DFT results

Mg₆S₄TeSe in P1 by LDA (remark: doubtful: it includes the strain energy of another functional's geometry) => energy of mixing from Mg3S2Se and Mg3S2Te in the Cm structure -0.192 meV/atom